DFT results

Q: What does r2SCAN+rVV10 give for the band of the symmetric C-H stretch of CH3 bonded to Si (3 modes per cell) at the reacting site after the step O-H* + SiMe3Cl → O-SiMe3* + HCl on amorphous SiO2 with 4.1 OH per nm² (1.5 nm² cell) (remark: not checked against measurements; one small patch, and a learned potential made the glass; the product may have lower forms)?
A: The infrared intensity per cell for polarization perpendicular to the surface is 1.0 km/mol.

Task: estimate the PBEsol result for the band of the Si-H stretch of SiH bonded to four Si (one mode per cell) at the reacting site after the step Si2H6(g) → Si2H5* + H* (at an adatom and the nearest rest atom (bare Si and bare Si)) on clean Si(111)-2×2 with adatoms (1.5 nm² surface cell) (remark: not checked against measurements; the product may have lower forms; rough, from few k-points).
Answer: IR intensity per cell summed over both in-plane directions 1.7 km/mol

Q: What does rev-vdW-DF2 give for the band of the antisymmetric N-H stretch of weakly hydrogen-bonded NH2 bonded to Si (7 modes per cell) at the reacting site before the step N-H* + MoCl5 → N-MoCl4* + HCl on β-Si3N4(0001) surface terminated with 6.0 NH2 and 6.0 NH per nm² (1.5 nm² surface cell) (remark: not checked against measurements)?
A: The infrared intensity per cell for polarization perpendicular to the surface is 25 km/mol.

Q: What does r2SCAN+rVV10 give for the band of the bend of OH bonded to two Hf (mixed with the antisymmetric Hf-O stretch of O bonded to three Hf; the 3rd highest in wavenumber of 5 such; one mode per cell) at the reacting site after the step O-HfCl3* + H2O → O-HfCl2(OH)* + HCl (earlier: HfCl4 binds at O-H and loses Cl as HCl) on hydroxylated (-111)-oriented monoclinic HfO2 surface with 2.3 × 10¹⁴ terminal and 2.3 × 10¹⁴ bridging OH per cm² (1.3 nm² surface cell) (remark: not checked against measurements; the product may have lower forms)?
A: The infrared intensity per cell for polarization perpendicular to the surface is 0.0 km/mol.